{"compound": "monoclinic HgGa₄Sb₄Te", "space_group": "#8", "method": "r2SCAN+rVV10", "cell volume per atom [A^3/atom]": 29.6}